- gaseous SiMe3(NiPr2)⁺, doublet, cation of: (diisopropylamino)trimethylsilane: ωB97X-D3(BJ) largest C-Si-N angle 113 degrees
- the gas-phase dissociation AlMe2(nBu) → AlMe2 + nBu: CCSD(T)//ωB97X-D3(BJ) (remark: not checked against measurements) bond dissociation energy at 0 K 3.37 eV
- Ir(111) surface with a 1/4 ML (2×2) oxygen overlayer in fcc hollow sites, C atom (in C14H17Ru; bonded to H, 2 C and Ru; one of 8 alike) of the adsorbed product of the step Ru(EtCp)2 → C14H17Ru* + H* (Ru(EtCp)2 dissociates at a C-H bond of an ethyl's CH3), coverage 0.98 per nm²: r²SCAN ΔSCF on r²SCAN+rVV10 geometries (remark: not checked against measurements; the product may have lower forms) initial-state part of the C 1s shift (relative to C bonded to H, 2 C and Ru in gaseous Ru(EtCp)2, 1.43, 1.43 and 2.18 Å from its heavy neighbours, after adding the adsorbate-free surface's work function) 1.29 eV
- Zr in place of Hf at the 180° domain wall on (010) in polar orthorhombic (Pca21) HfO2, with the tetragonal pattern reversed and the polar layers in register, which is locally Pbca, charge 0, defect at (0, 0, 0) of the non-polar parent's cell, one defect per 53 Å² of wall: r²SCAN on r²SCAN+rVV10 geometries (remark: not checked against measurements) binding energy to the wall (positive if they attract) 0.001 eV, size of its energy difference between the two domains 0.001 eV
- zinc indium gallium oxide ZnInGaO4 [R3m], substitutional Au on the Zn site, ordered model, charge +1, no free-carrier scattering, 1e20 defects/cm³, 300 K, relaxation-time approximation: HSE06 (partly with r²SCAN force constants) + T-matrix and Boltzmann transport (remark: the same calculation in r2SCAN missed its lab check on dopants that give free carriers; the defect's scattering is probably a little low; the real, disordered material conducts heat much less well) phonon frequency (below which 50% of the heat is carried) 1.3 THz, phonon mean free path (below which 50% of the heat is carried) 230 nm
- aqueous cleavage of the Si-O bond of Si(OH)3-OAl(OH)3⁻ (a cluster model of a silicate of Al) by HF2⁻, 3 further explicit waters, etchant at 1 mol/L, associative path: LC-ωPBE-D3(BJ)/SMD//B3LYP-D4 (remark: this method missed its lab check; continuum solvation is poor at so high a charge; includes the metal's uptake of water; the metal may hold too few waters; forms with a further bridge, which can be much lower, were left out) Gibbs energy of the reactant complex relative to the separated reactants (25 °C) 4.9 kJ/mol, Gibbs energy of the first transition state relative to the separated reactants (Si-F forms, 25 °C) 60.7 kJ/mol, Gibbs energy of the first intermediate relative to the separated reactants (adduct, 25 °C) 57.7 kJ/mol, Gibbs energy of the second transition state relative to the separated reactants (2 H transfers, 25 °C) 61.3 kJ/mol, Gibbs energy of the second intermediate relative to the separated reactants (adduct, 25 °C) 43.0 kJ/mol, Gibbs energy of the third transition state relative to the separated reactants (Si-O breaks, 25 °C) 49.5 kJ/mol
- N_O with an additional F near the a-SiO2/a-InGaZnO4 interface, model 2, 6.4 Å into the amorphous InGaZnO4 from interface 1: HISS (remark: one site in one model; its depth differs with its charge; not checked against measurements) binding energy (positive if bound) relative to a free F atom (charge -1 before and after) 2.33 eV, binding energy (positive if bound) relative to a free F atom (Fermi level at the CBM of amorphous InGaZnO4) 4.39 eV
- amorphous Al2O3 with 7.2 F per nm², F atom (bonded to Al of the surface) of reacted SiF4 (split into F3Si (on Al, F and O) and F (on Al)), coverage 0.90 per nm²: r²SCAN ΔSCF on r²SCAN+rVV10 geometries (remark: its lab check passed, but had no case like this; one small patch, and a learned potential made the glass; the surface is metastable, as it has a lower form; other products may be lower) core-level F 1s binding energy (from the vacuum level of the adsorbate-free surface, calibrated to one measured line) 691.12 eV
- amorphous SiO2 with 4.1 OH per nm², phenol adsorbed, 1.45 nm² cell: optB88-vdW//r²SCAN+rVV10 (remark: not checked against measurements; one patch of a glass that a learned potential made; the reference surface relaxed to a lower form; the slab has a lower form) molecular adsorption energy (negative if bound) -1.32 eV
- Co monomer on Mo(110) with a quarter of the first-layer atoms replaced by Sn: transition-state theory on RPBE with r²SCAN+rVV10's prefactor (remark: not checked against measurements; the added element's arrangement is assumed) rate per path of hopping in the easiest direction (25 °C) 0.00010 s⁻¹, rate per path of hopping in the easiest direction (100 °C) 0.21 s⁻¹, rate per path of hopping in the easiest direction (250 °C) 1200 s⁻¹, rate per path of hopping in the easiest direction (400 °C) 150000 s⁻¹
- TiSi2 [Fddd], (010) surface, outer planes as cut: Ti/Si/Si/Ti at depths of 0.0/0.7/1.4/2.1 Å, axes: 4.8 × 8.3 × 8.5 Å: r²SCAN+rVV10//rev-vdW-DF2 (remark: not checked against measurements) work function 3.3 eV [experiment: TiSi2 (Fddd): work function 3.95 eV]
- reaction Ru(PhEt)(chd)* → Ru(cyclo[C(CHCH3)CHCHCHCHCH])(chd)* + H* on Ru(0001) precovered with 7.5 O per nm², 1.59 nm² cell, PhEt: ethylbenzene, chd: 1,3-cyclohexadiene: r²SCAN+rVV10//rev-vdW-DF2 (remark: the same calculation in rev-vdW-DF2 missed its lab check on clean surfaces' barriers; any barrier to entering the layer is left out) energy of the transition state relative to the gas-phase reactant -1.58 eV